Simulation summary

Crystal	System	Method	Remark	Activation barrier (from the adsorbed state) [eV]	Transition-state energy (relative to the separated reactants) [eV]	Reverse barrier [eV]	Overall barrier (largest rise from any state to a later one) [eV]
Si(111), with one F on each top Si atom	etch step ClF(g) → Cl (on the site's own Si) + F (on the site's own Si), with the surface's Si-Si (the named bond) and Si-F parted (the first reaction of ClF near the Si-Si back bond of (*Si)3SiF), 1.15 nm² cell	HSE06-D3(BJ)//r2SCAN+rVV10 with a CCSD(T) cluster correction	r2SCAN+rVV10 missed its lab check on barriers; another bond may react more easily	0.92	0.84	4.70	0.92